First-principles data

Crystal  Symmetry  System  Method  Remark  Result
TiNb2V3N6  P1, No. 1  neutral missing N atom (site 4 of 6), 36-atom cell, from the pure elements  SevenNet-l3i5 (machine-learned potential)  -  E_f 1.1 eV
(110) VGeO4 surface  I4_1md, No. 109  6.6 Å film  LDA+U  doubtful: it includes the strain energy of another functional's geometry  surface energy 1.6 J m⁻²
Ta4Nb3W3  Amm2  -  PET-MAD-S 1.6 (machine-learned potential)  -  vt (polycrystal) 1.883 km s⁻¹; Debye temperature from elastic constants 243.0 K
HfRuNiZn  Pmmm, No. 47  Li on the Ni site, 1 in 8  r2SCAN  -  cell length a 3.394 Å; b lattice parameter 4.059 Å; unit-cell parameter c 4.173 Å; mean distance between the dopant and its 12 nearest neighbours 2.775 Å; volumetric strain based on volume per atom 0.700 %
PbS  P21/m  Sn substituting for Pb (6-fold site), 1 in 16  r2SCAN+rVV10  -  ΔE_sub 0.3 eV
SrTeO4  C2/c, No. 15  -  N12  without LO-TO splitting  highest Γ-point phonon frequency 780 cm-1
Ti3MoIr2  Cmmm, No. 65  -  r2SCAN  -  cell length a 4.401 Å; b lattice parameter 13.16 Å; unit-cell parameter c 3.110 Å; ρ 11.50 g cm⁻³; mean nearest-neighbour (NN) spacing 2.674 Å; shortest interatomic distance 2.653 Å
ordered Hf0.5Zr1.5Pt2GaBi  C2, No. 5  -  HSE06  -  volume 21 Å³ per atom
Cu2CdSiSe4  Pmn2_1, No. 31  Sn on the Si site, 1 in 4  r2SCAN  -  cell length a 8.071 Å; b lattice parameter 6.877 Å; unit-cell parameter c 6.614 Å; mean distance between the dopant and its 4 nearest neighbours 2.555 Å; volumetric strain based on volume per atom 2.374 %
BaDy2NiO5  Immm  (100) surface, 5.6 Å film  PBEsol  -  mean nearest-neighbour (NN) spacing 2.163 Å; distance between the top and bottom atomic planes of the slab 4.318 Å; shortest interatomic distance 1.855 Å
Mg2ScZn  F-43m, No. 216  neutral missing Zn atom, 32-atom cell, from the pure elements  r2SCAN  doubtful  E_f 2.0 eV
ordered ZnGa1.5Al1.5  C2/m, No. 12  -  vdW-DF2  -  calculated band gap 0.0 eV
Cu2HgGeS3Se  Cm  -  MACE-MPA-0 (machine-learned potential)  -  GH 21.88 GPa; Hill-averaged Young's modulus 58.65 GPa; Voigt-Reuss-Hill Poisson ratio ν_VRH 0.340; longitudinal sound speed in the polycrystalline material 4.021 km s⁻¹; vt (polycrystal) 1.979 km s⁻¹; Debye temperature from elastic constants 238.4 K
BaSrPtSi  R3m  (11-20) surface, 6.4 Å film  HSE06  -  workfunction 2.7 eV
CuPN2  I-42d, No. 122  Au on the P site, 1 in 8  SOGGA11  doubtful: it includes the strain energy of another functional's geometry  ΔE_sub 6.6 eV
ordered Y2Si0.75Ge1.25O7  P1, No. 1  -  SevenNet-0+D3(BJ) (machine-learned potential)  -  E_f -2.9 eV atom⁻¹